We ran BEEF-vdW on the (010) surface of ScSbTe$_{3}$ (Pnma, No. 62) (8.4 Å film) and found that its ionization potential is 5.2 eV.